DFT results

With DFT-HSE06, we obtain for a neutral B interstitial in CaIn6Ga (space group P4/mmm) (32-atom cell) a DOS within ~0.4 eV of E_F of 0.386 states/eV per atom. With DFT-HSE06, we obtain for a neutral vacant Sr site in Sr2Au3Zn4Al (space group P-4m2) (30-site supercell) a DOS within ~0.4 eV of E_F of 0.353 states/eV per atom. Calculations on an Ag3Al7(110) slab (space group C2/m) (8.7 Å thick film) with DFT-r2SCAN yield a DOS within ~0.2 eV of E_F of 0.300 states/eV per atom. With BEEF-vdW, we obtain for the (100) surface of Na2InGaSe4 (space group I-4) (13.4 Å film) (remark: doubtful: it includes the strain energy of another functional's geometry) a γ_surf of 0.4 J m⁻². Calculations on a MgPd8(100) slab (space group I4/mmm) (8.2 Å thick film) with SCAN+rVV10 yield a DOS within ~0.2 eV of E_F of 1.373 states/eV per atom. Calculations on Sn8Si4Ge11N (space group Amm2) with DFT-PBEsol yield a DOS within ~0.4 eV of E_F of 0.235 states/eV per atom. With DFT-PBEsol, we obtain for Sr2RuCuZn6 (space group C2/m) an average volume per atom of 20 A^3/atom. With r²SCAN+SOC, we obtain for Ti replacing Ta in Ta2Ru5As (space group Pbam) (sublattice concentration 1/8) a DOS within ~0.4 eV of E_F of 0.451 states/eV per atom.